Computed values

bare cubic TaN(100), distorted, surface Ta atom (bonded to H and 5 N; 0.6 Å below the adsorbate-free surface's top heavy atom; one of 4 alike) beside reacted SiH4 (split into SiH2 (on N and Ta) and 2 × H (on Ta)), coverage 0.65 per nm² by r²SCAN ΔSCF on r²SCAN+rVV10 geometries (remark: its lab check passed, but had no case like this; the thin slab distorts; the surface is metastable, as it has a lower form; the slab is probably too thin, so it may be 0.4 eV off; other products may be lower) → Ta 4f7/2 binding energy shift relative to the substrate peak -0.32 eV, Ta 4f7/2 XPS shift due to initial-state effects, measured from the substrate's own peak -0.44 eV, final-state contribution to the Ta 4f7/2 core-level shift relative to the substrate peak 0.12 eV